According to PET-OMat-S (machine-learned potential), Sn$_2$Pt$_2$YGd (R3m) has a softest optical mode frequency at q = 0 (negative if unstable) of 43.16 1/cm.

At the PBE level, Cs2CuScI6 (Fm-3m) shows a softest optical mode frequency at q = 0 (negative if unstable) of -39.94 1/cm.